First-principles data

| Crystal | Case | Method | Remark | Result |
|---|---|---|---|---|
| a-Si3N4 with 4.3 NH2/nm² and 4.3 NH/nm² | reaction [C4H11O3Si]* + Ru(tmm)(CO)3 → [C4H11O3Si]Ru(tmm)(CO)2* + CO (Ru(tmm)(CO)3 = tricarbonyl(trimethylenemethane)ruthenium) at a full inhibitor layer of butyltrihydroxysilane (bound by Si(nBu)(OH)3 + NH2* → SiC4H11O3* + NH3; 3.4 per nm²), less one molecule per cell,, 1.16 nm² supercell | r²SCAN+rVV10 | one patch of a glass that a learned potential made; the reference layer relaxed to a lower form; the slab has a lower form | Bader charge on the reacting O atom in the transition state -1.46 e; Bader charge on the reacting Ru atom in the transition state 0.89 e; Bader charge on the reacting C atom in the transition state 1.14 e |
| amorphous In-Ga-Zn oxide (In:Ga:Zn = 4:1:1) | O atom (bonded to 1 In, 1 Ga and 2 Zn; 2.36 Å from the defect) at an O vacancy (charge +2; the missing O was bonded to 3 In and 1 Zn; nearest metals In at 2.3 Å, In at 2.4 Å, In at 2.4 Å, Zn at 2.7 Å and Ga at 3.6 Å) | LAK on r²SCAN geometries | such values missed their lab check; a learned potential made the glass; includes a lasting rearrangement of the glass; the sign means little, as η is near 1 | C_Q (e²qQ/h) of ¹⁷O 3.38 MHz |
| p(2×2)-reconstructed clean Si(100) with buckled dimers | one impact of a neutral 12 eV H atom, incident along the normal, aimed at a point 0.1 Å from the middle of the widest gap between the top atoms, on a line that passes 2.00 Å from Si 1.4 Å below the top and 0.10 Å from Si 2.7 Å below the top, slab at 0 K, at the moment of the greatest force on the projectile | r²SCAN+rVV10 on r²SCAN geometries | not checked against measurements; one trajectory, not a mean | system potential energy measured from that of the unperturbed target and the free projectile 11.23 eV |
| cleavage of adsorbed CCC into C2* and C* at the γ-TiAl(110) surface terminated by Al atoms | - | rev-vdW-DF2 | this method missed its lab check; the surface itself rearranges; a much lower path may exist | activation energy from the adsorbed reactant 1.57 eV |